The Mg_Li defect in LiSr3TaO6 (R-3c, #167) (1 in every 4 substituted) was studied in DFT-HSE06 (remark: doubtful), where its total spin magnetic moment of the cell equals 0.250 Bohr magnetons and its maximum site-projected spin moment equals 0.028 Bohr magnetons.
Within DFT-HSE06, In5GaN6 (Cm, #8) is found to have a calculated largest energy gap near the Fermi level of 0.910 eV and a calculated highest occupied to lowest unoccupied eigenvalue gap of 0.910 eV.
Within r2SCAN+rVV10, MnPd (P4/mmm, #123) (remark: not the ground state) is found to have a density of states within about 0.4 eV of the Fermi energy of 0.346 states/eV per atom, a spin polarization ratio near the Fermi energy of -26.76 % and a maximum site-projected spin moment of 4.146 Bohr magnetons. In experiments on MnPd (CuAuI type, P4/mmm), the ordered moment is 4.4 μB (for Mn, 298 K, neutron diffraction).
Within DFT-r2SCAN, Pt3Al (I4/mcm, #140) is found to have a density of states within about 0.4 eV of the Fermi energy of 0.479 states/eV per atom.
InAl3As3Sb(0 1 0) surface (Cm, #8) (8.3 Å thick) was studied in HISS, where its EA equals 3.93 eV.
The Ga_Si defect (site 6 of 7) in Si7C3Ge4 (P1, #1) (1 in every 14 substituted) was studied in DFT (LDA), where its density of states within about 0.4 eV of the Fermi energy equals 0.091 states/eV per atom.
Within DFT-PBEsol, the Lu_Pt defect in PtCoO2 delafossite (1 in every 7 substituted) is found to have an energy of substitution of -3.77 eV.
Ba2GaAsP (Pmmn) was studied in HSE12s, where its density of states within about 0.4 eV of the Fermi energy equals 0.278 states/eV per atom.
Within DFT-HSE06, Nb2V3Rh (P63/mmc, #194) is found to have an E_f of -0.30 eV per atom.
cobalticyanic acid (P-31m, #162) was studied in DFT-PBEsol, where its calculated largest energy gap near the Fermi level equals 4.339 eV and its calculated highest occupied to lowest unoccupied eigenvalue gap equals 4.339 eV.
Y3Co2Ni (P4/mmm, #123) was studied in PET-OMat-S (machine-learned potential), where its E_f equals -0.22 eV per atom.
AgCu7(1 1 0) surface (P4/mmm, #123) (9.2 Å thick) was studied in DFT-r2SCAN, where its work function φ equals 4.39 eV.